Computed values

Q: What does DFT (PBEsol) give for an atomically thin sheet of SnPtS2Se2?
A: The harmonic mean of the directional hole effective masses is 0.372 m_0.

Task: estimate the DFT (PBEsol) result for Sr2ZrPbO6 (Fm-3m) (remark: doubtful).
Answer: harmonic mean of the directional hole effective masses 1.180 m_0

Task: estimate the DFT (PBEsol) result for an atomically thin sheet of ZnSn3O4.
Answer: harmonic mean of the directional hole effective masses 4.556 m_0

Q: What does r2SCAN+rVV10 give for TiWO5 (I4mm) (remark: doubtful)?
A: The harmonic mean of the directional hole effective masses is 1.439 m_0.

Q: What does DFT (PBE) give for GeSiO4 (C2221)?
A: The harmonic mean of the directional hole effective masses is 2.647 m_0.

Task: estimate the DFT (PBEsol) result for Sc3GaAlN5 (I4mm) (+1.5% (001) biaxial strain) (remark: doubtful: the gap is so narrow that the bands may be inverted).
Answer: harmonic mean of the directional hole effective masses 0.312 m_0

Q: What does DFT-LDA give for ordered WS0.75Se1.25 (P3m1) (under uniaxial strain of +2.25% in the [0001] direction)?
A: The harmonic mean of the directional hole effective masses is 0.773 m_0.

Task: estimate the DFT (PBE) result for ordered SnS0.6Se0.4 (Imm2) (remark: doubtful: the k-points may have missed a band edge, or a crossing of bands).
Answer: harmonic mean of the directional hole effective masses 0.189 m_0

Task: estimate the DFT (PBEsol) result for LaScNb2O8 (C2) (lattice fixed to that of LaYNb2O8) (remark: doubtful).
Answer: harmonic mean of the directional hole effective masses 1.694 m_0

Task: estimate the DFT (PBEsol) result for SrPbTi2O6 (I-42m) (remark: doubtful).
Answer: harmonic mean of the directional hole effective masses 1.036 m_0

Q: What does mBJ give for Sc2AsPO8 (I-4m2) (+1.5% biaxial strain in (001), no Poisson relaxation)?
A: The harmonic mean of the directional hole effective masses is 4.211 m_0.

Task: estimate the DFT (PBE) result for BaCaTi2O6 (Amm2).
Answer: harmonic mean of the directional hole effective masses 1.323 m_0

Task: estimate the DFT (PBE) result for ordered Mg0.5Zn0.5O (P3m1) (-1.5% (0001) biaxial strain).
Answer: harmonic mean of the directional hole effective masses 0.838 m_0, total energy per atom referenced to zero strain 4.079 meV per atom and average in-plane stress (σxx + σyy)/2 (tensile > 0) -3.717 GPa

Q: What does r2SCAN meta-GGA give for AlInC3N6 (R3c)?
A: The harmonic mean of the directional hole effective masses is 1.622 m_0.

Q: What does PBE+D3 give for ordered Cd0.5Zn0.5S (P-4m2) (at a pressure of 3 GPa)?
A: The harmonic mean of the directional hole effective masses is 0.327 m_0.

Q: What does PBE+D3(BJ) give for AsAl2BN4 (Cm)?
A: The harmonic mean of the directional hole effective masses is 1.009 m_0.